{"formula": "amorphous InGaZnO4 of low density (5.53 g/cm³)", "case": "Zn atom (bonded to 4 O; 3.89 Å from the defect) at an O vacancy (charge 0; the missing O was bonded to 2 In and 1 Ga; nearest metals In at 1.9 Å, In at 2.0 Å, Ga at 2.9 Å, Zn at 3.9 Å and Zn at 4.0 Å)", "xc": "LAK on r2SCAN geometries", "remark": "such values missed their lab check; a learned potential made the glass", "⁶⁷Zn NMR quadrupolar coupling parameter C_Q [MHz]": -7.2}